Computed values

## GaN(101̄0) terminated by one F per top Ga and one H per top N, with 4.1 N/nm² substituted by 3 F apiece, 0.99 nm² surface cell
r²SCAN+rVV10 results
remark: from a provisional projection
average ICOHP(F–Ga) (added F bound to 3 Ga, one or more of which sit over 0.6 Å above it): -3.00 eV
F–Ga bond order ⟨ICOBI⟩ for added F with 3-fold Ga coordination and at least one bonded Ga more than 0.6 Å above it: 0.26